Within r2SCAN, L12 Pt₃Sn (110) (space group Pm3̄m, #221) is found to have a vacuum work function of 4.92 eV.
The (102) surface of ZnAl2Te4 (space group I-4) (atoms: as cut, against: ZnTe) was studied in band alignment in G0W0 (on r2SCAN's bands), where its IP (G0W0) equals 6.28 eV, its depth of the G0W0 quasiparticle conduction band edge below the vacuum level equals 3.32 eV, its electron injection barrier from ZnTe (G0W0) equals 0.22 eV, its G₀W₀ VBO for holes coming from ZnTe equals 0.09 eV and its G0W0 barrier min(Φ_e, Φ_h) for injection from ZnTe equals 0.09 eV.
Within RPBE, the (31-1) surface of Mg6AgIn3 (space group P21/m) (remark: on (31−1), nearest to Mg) is found to have a DFT-RPBE H₂ dissociation barrier starting from the gas-phase molecule of 1.03 eV, a RPBE energy of the H₂ dissociation transition state relative to the gas-phase molecule and clean surface of 1.03 eV and a DFT-RPBE energy of side-by-side H₂ dissociation products of -0.04 eV.
Within r2SCAN, Cu8H (space group Fm-3m) (no spin) is found to have a formation enthalpy of 0.05 eV/atom.
Within r2SCAN+U, layered LiFeO2 (space group R-3m) is found to have a D_calc of 4.30 g/cm^3 and a signed distance to the hull of all other phases (positive above) of 27 meV atom⁻¹. In experiments on LiFeO2 (cubic, Fm-3m), the density is 4.368 g/cm³ (single crystal).
D022 NbAl₃ (110) (space group I4/mmm, #139) was studied in r2SCAN, where its vacuum work function equals 4.08 eV.
Within HSE06, ErCuW2O8 (space group P-1) is found to have a formation enthalpy of -2.30 eV/atom.
Cu₃TaSe₂S₂ (space group Cmm2, #35) was studied in HSE06, where its calculated band gap equals 2.66 eV.
Within r2SCAN, Mg₈GaSb₇F₄₀ (space group P1, #1) is found to have a formation enthalpy of -3.04 eV/atom.
Ta₂Nb₃O₁₂ (space group Pbcn, #60) was studied in r2SCAN, where its average volume per atom equals 18.2 Å3/atom.
Within r2SCAN+rVV10, K2NiF4-type K₂ZnF₄ is found to have an electron effective mass for density of states calculations of 0.52 m_e, a m*_DOS,h of 3.11 m_e, a closest approach in energy of the next band to the lowest conduction band in the vicinity of the CBM of 2.84 eV, an electron effective mass in the lightest direction of 0.52 m_e, an effective electron mass m_n* in the direction of largest mass of 0.55 m_e and an energy separation between the CBM and the opposite-spin conduction band edge of 0.00 eV.
Within r2SCAN+rVV10, Cu₈Ga (211) (space group I4/mmm, #139) is found to have a surface energy of 1.95 J m-2.
Within r2SCAN, URhGa (space group P6̄2m, #189) is found to have a formation enthalpy of -0.69 eV/atom.
ScZrN2 (space group R-3m) was studied in r2SCAN, where its bulk modulus equals 237 GPa.
Within r2SCAN+rVV10, ZnGaAsS (space group Pmm2, #25) is found to have a D_calc of 4.76 g/cm^3 and a cohesive energy E_c of 3.31 eV/atom.
Within HSE06, Bi3AsTe6 (space group R3m) is found to have a calculated band gap of 0.68 eV.
Within r2SCAN, against HSE06's band edges, the point defect Co_Hf in cotunnite HfO₂ is found to have a donor level below the CBM of 4.27 eV, a Co defect level depth (deepest level) of 1.90 eV and an acceptor level position above E_v of 1.21 eV.
Within r2SCAN, NdCuAl (112̄1) (space group P6̄2m, #189) is found to have a r²SCAN ΔE_ads(F) of -2.658 eV.
Within r2SCAN, fergusonite LuNbO₄ is found to have a bulk modulus of 162 GPa.
Within r2SCAN, Sr₂CoO₄ (space group I4/mmm, #139) is found to have a calculated band gap of 0.00 eV.
β-TaON was studied in G0W0 with the Wannier-Mott model (from r2SCAN) (remark: with the binding by the Wannier-Mott model), where its lowest zero-momentum exciton energy E_X (G0W0/BSE) equals 3.14 eV.
Within r2SCAN, CaZnSn (101̄2) (space group P6₃/mmc, #194) is found to have a vacuum work function of 3.39 eV.
Within r2SCAN, Rh₃BSb (101̄0) (space group P6₃/mmc, #194) is found to have a vacuum work function of 4.49 eV.
Li₅Nb₆O₁₈ (21̄0) (space group P1, #1) was studied in r2SCAN, where its surface energy equals 0.79 J m-2.